DFT results

Compound & Space group & Method & Result \\
\hline
Ag5 Al5 La2 & Pmmm & DFT-r2SCAN & shear modulus μ 51 GPa; modulus of elasticity 130 GPa \\
Gd1 Sn2(010) surface & Cmcm & DFT-r2SCAN & r2SCAN-calculated energy of nondissociative adsorption of NH$_{3}$ -0.91 eV \\